First-principles data

At the DFT-PBEsol level, the (100) surface of Zr3Ni (Cmcm) (8.0 Å film) shows a work function Φ of 3.46 eV.
At the DFT-PBEsol level, Sn substituting for Pt (11-fold site) in Pt2Si (P31m) (1 in 18) shows a density of states within about 0.4 eV of the Fermi energy of 0.247 states/eV per atom.
At the DFT-PBEsol level, the (112̄0) CuPt-ordered InGaSb₂ surface (No. 160) (film 8.9 angstroms in thickness) shows a theoretical direct gap Eg,dir of 0.866 eV. In the lab, bulk Ga0.5In0.5Sb (alloy, F-43m) shows a band gap of 0.43 eV.
At the DFT-r2SCAN level, Ca2SnTe3 (Immm) shows a theoretical direct gap Eg,dir of 1.426 eV.